An ordered monolayer of the amine C6H7N (R-NH2 → RNH2*, R = phenyl) on clean Au(111) was studied in BEEF-vdW on rev-vdW-DF2 geometries (remark: not checked against measurements; without the herringbone reconstruction; a small difference, which magnifies errors; at one density or more, not every molecule is bonded to the surface), where its incremental reaction energy per added molecule (3.43 → 3.92 nm⁻², negative if exothermic) equals -1.7 eV. Within rev-vdW-DF2, an ordered monolayer of the aminosilane C16H37NSi (O-H* + R-SiMe2(NMe2) → O-SiMe2R* + HNMe2, R = dodecyl) on hydroxylated rutile SnO2(110), with 4.7 terminal OH and 4.7 bridging OH per nm² (remark: not checked against measurements; sensitive to the slab's thickness; a small difference, which magnifies errors) is found to have an incremental reaction energy per added molecule (2.33 → 3.11 nm⁻², negative if exothermic) of 0.1 eV. Within r²SCAN+rVV10 on rev-vdW-DF2 geometries, an ordered monolayer of the phosphonic acid C18H39O3P (R-PO(OH)2 → RPO3H* + H*, R = octadecyl, H* on a surface anion) on bare RuO2(110) (remark: not checked against measurements; r2SCAN+rVV10's magnetism here may be an artefact; a small difference, which magnifies errors; at one density or more, not every molecule is bonded to the surface; at one density or more, protons moved, so the layer isn't quite the equation's product; at one density or more, without spin, though the layer may be magnetic; at one density or more, a proton has passed between the heads, so the equation gives their average form) is found to have an incremental reaction energy per added molecule (3.40 → 5.10 nm⁻², negative if exothermic) of -2.4 eV.